When TiOsAs [P31m] (on the lattice of TiOsP) is calculated with GGA-PBEsol, the density of states within about 0.2 eV of the Fermi energy is 0.691 states/eV per atom. When ReTaS4 [P-6m2, #187] (using the TaReSe4 cell parameters) is calculated with LDA+SOC, the density of states within about 0.2 eV of the Fermi energy is 0.682 states/eV per atom. We ran PW91 on CuAg5Ge2 [Pmm2, #25] (using the Ag5CuSn2 cell parameters) and found that its density of states within about 0.2 eV of the Fermi energy is 0.300 states/eV per atom. When RbBiRu2O6 [P4/mmm] (on the lattice of KBiRu2O6) is calculated with GGA-PBE, the density of states within about 0.2 eV of the Fermi energy is 0.507 states/eV per atom. We ran GGA-PBEsol on KCu2Se2 [I4/mmm, #139] and found that its density of states within about 0.2 eV of the Fermi energy is 0.507 states/eV per atom, its free-carrier plasma energy averaged over all directions is 2.707 eV, its bare in-plane plasma frequency ωp,ab is 3.191 eV, its bare c-axis plasma frequency ωp,c is 1.271 eV, its direction-averaged ρλ is 24.56 10⁻¹⁶ Ω m² and its basal-plane ρλ is 17.89 10⁻¹⁶ Ω m². When Co4NbTi [F-43m, #216] ((110) in-plane biaxial strain of +3%, no out-of-plane cell relaxation) is calculated with GGA-PBEsol, the density of states within about 0.2 eV of the Fermi energy is 1.637 states/eV per atom, the strain energy per atom is 34.80 meV/atom and the average in-plane stress (tensile positive) is 14.80 GPa. When Mo2WTa2 [Fmmm, #69] ([001] axis strained uniaxially by -1.6%) is calculated with SCAN, the density of states within about 0.2 eV of the Fermi energy is 0.520 states/eV per atom. We ran r²SCAN on AuCu2Ag [P3m1, #156] (-1.2% biaxial strain parallel to (10-10)) and found that its density of states within about 0.2 eV of the Fermi energy is 0.276 states/eV per atom and its mean magnitude of the group velocity on the Fermi surface is 11.82 10⁵ m/s. We ran GGA-PBE on CuRh [Pm-3m, #221] and found that its density of states within about 0.2 eV of the Fermi energy is 1.260 states/eV per atom, its mean magnitude of the group velocity on the Fermi surface is 3.248 10⁵ m/s, its spin polarization around the Fermi energy is -31.96 %, its shear modulus (VRH average) is 46.28 GPa, its Young's modulus (Voigt–Reuss–Hill average) is 128.1 GPa and its largest atomic spin magnetic moment is 0.807 μB. We ran r²SCAN on BiAgLi2 [F-43m, #216] ([001] axis strained uniaxially by +1.5%) and found that its density of states within about 0.2 eV of the Fermi energy is 0.021 states/eV per atom, its strain energy per atom is 0.127 meV/atom and its uniaxial stress (tension positive) is 0.175 GPa. We ran revPBE on IrHfSi2 [Pmn21, #31] and found that its density of states within about 0.2 eV of the Fermi energy is 0.392 states/eV per atom. When TiW3 [C2/m] is calculated with DFT-LDA, the density of states within about 0.2 eV of the Fermi energy is 0.693 states/eV per atom. When LaNiGa2 [Cmmm] is calculated with LAK, the density of states within about 0.2 eV of the Fermi energy is 0.626 states/eV per atom. When ordered Sn0.5Ge0.5 [F-43m, #216] is calculated with RPBE (remark: doubtful), the density of states within about 0.2 eV of the Fermi energy is 0.061 states/eV per atom. When Co2Ni2SiGe3 [Pm] (-3% uniaxial strain along [010], other dimensions held) is calculated with DFT-LDA, the density of states within about 0.2 eV of the Fermi energy is 0.357 states/eV per atom, the strain energy per atom is 6.787 meV/atom and the uniaxial stress (tension positive) is -6.320 GPa. We ran DFT-LDA on WSnSeTe3 [P3m1, #156] (at p = 1 GPa) and found that its density of states within about 0.2 eV of the Fermi energy is 0.383 states/eV per atom. When ordered Nb0.5Ta0.5N [P-3m1, #164] (using the HfTaN2 cell parameters) is calculated with GGA-PBEsol (remark: doubtful: the average over energy may be far from the value at the Fermi level itself, and can even change the other way), the density of states within about 0.2 eV of the Fermi energy is 0.342 states/eV per atom. We ran r²SCAN on L10 ZnPd [P4/mmm, #123] and found that its density of states within about 0.2 eV of the Fermi energy is 0.210 states/eV per atom and its mean magnitude of the group velocity on the Fermi surface is 11.14 10⁵ m/s. When ordered Hf0.75Ti0.25N [C2/m, #12] (+1.5% biaxial strain parallel to (010)) is calculated with GGA-PBE, the density of states within about 0.2 eV of the Fermi energy is 0.382 states/eV per atom, the strain energy per atom is 7.747 meV/atom and the average in-plane stress (tensile positive) is 7.171 GPa. We ran r²SCAN on Mg2Li [P-3m1, #164] ([11-20] axis strained uniaxially by +1.5%) and found that its density of states within about 0.2 eV of the Fermi energy is 0.399 states/eV per atom. We ran GGA-PBEsol on Co3Fe5 [Im-3m, #229] and found that its density of states within about 0.2 eV of the Fermi energy is 0.492 states/eV per atom, its spin polarization around the Fermi energy is -34.69 % and its largest atomic spin magnetic moment is 2.654 μB. We ran LDA (VWN) on In3Ag7 [P3m1, #156] ([0001] axis strained uniaxially by +0.8%) and found that its density of states within about 0.2 eV of the Fermi energy is 0.346 states/eV per atom. When NbVHf2N4 [P-6m2, #187] (using the Hf2TaNbN4 cell parameters) is calculated with GGA-PBEsol, the density of states within about 0.2 eV of the Fermi energy is 0.457 states/eV per atom. We ran GGA-PBEsol on Mg4Ni3 [C2/m] (-1.5% biaxial strain in the (001) plane) and found that its density of states within about 0.2 eV of the Fermi energy is 0.609 states/eV per atom, its strain energy per atom is 1.677 meV/atom and its average in-plane stress (tensile positive) is -1.076 GPa.